First-principles data

VASP (PBEsol) gives GaP containing 10^15.5 Zn atoms/cm³, grown at 600 °C and anion richness 0.7 (0 = anion-poor, 1 = anion-rich) a log₁₀(p/cm⁻³) of 15.50, a log₁₀ of the solubility C_sol in cm⁻³ of 19.57 and a thermodynamic supersaturation of -1.17 eV.